Ru(CO)₃ on Al-terminated RuAl(100) | rev-vdW-DF2 | shortest bond from adsorbate Ru to surface Al: 2.65 Å | shortest bond from adsorbate Ru to surface Ru: 3.07 Å | longest Ru-C bond length within the adsorbate: 1.92 Å | C-O bond length within the adsorbate: 1.17 Å